Calculated properties

a mean-field microkinetic model on RPBE//rev-vdW-DF2 (worse than guessing on published processes) run on thermal ALD of CoSi2 films on a (110)-oriented, Co/Si-terminated CoSi2 substrate by successive exposures to Co(1,4-diisopropyl-1,4-diazabutadiene)2 and SiH3N(CH3)2, doses: 10 Pa for 2 s then 100 Pa for 10 s, with 5 s purges, iPr-dad: 1,4-diisopropyl-1,4-diazabutadiene (remark: this model missed its lab check; the model has no sink for the precursor's carbon, so any that stays limits growth; no growth of CoSi2, with solid Si3N4 favoured; that may be false, as this functional puts deposition too far uphill; not yet steady) finished: net areal density of Co atoms added per cycle at 100 °C = 0.045 atoms/nm², net areal density of Si atoms added per cycle at 100 °C = 0.091 atoms/nm²